Calculated properties

According to PBE, Pb2MgSe2Te (P-3m1) (+0.8% uniaxial strain along [0001]) has an effective mass of electrons of 0.22 mₑ. According to LDA, RbPbI₂Br (Pmmm) (at a pressure of 2 GPa) has an effective mass of electrons of 0.21 mₑ. According to PBEsol, Ta3VO10 (Amm2) (remark: doubtful: the cell's symmetry or starting geometry may have kept it from a lower structure) has an effective mass of electrons of 1.27 mₑ. According to PBEsol, CuPt-ordered InGaP₂ (under biaxial strain of +3% in the (0001) plane) has an effective mass of electrons of 0.09 mₑ. Experiment gives InGaP2 (partially ordered, R3m) an electron mass of 0.08 m_e (film, from linear shift of interface free-electron to acceptor line in GaAs/InGaP2 heterostructure, magneto-photoluminescence). According to r2SCAN+D3(BJ), In₂SeS (P-6m2) has an effective mass of electrons of 0.14 mₑ. At the PBEsol level, Mg2GeO2Se2 (Cm) (-3% uniaxial strain along [010]) shows an effective mass of electrons of 0.28 mₑ. According to mBJ, Al5P2As3 (R3m) has an effective mass of electrons of 0.36 mₑ. According to PBEsol, cubic SrSnO₃ (Pm-3m) has an effective mass of electrons of 0.15 mₑ. At the PBE+D3(BJ) level, GaBNP (P-6m2) shows an effective mass of electrons of 0.23 mₑ. According to PBEsol, ScAlO3 (Cm) (-3.6% uniaxial strain along [001], other dimensions held) has an effective mass of electrons of 0.71 mₑ. At the r2SCAN level, ScIn₄Al₃N₈ (Pm) shows an effective mass of electrons of 0.21 mₑ. According to PBE, Al₃P₂As (P3m1) has an effective mass of electrons of 0.33 mₑ.